[r2SCAN0] Sr3La4O9 (R32), on the lattice of Ba3La4O9: computed direct band gap = 5.365 eV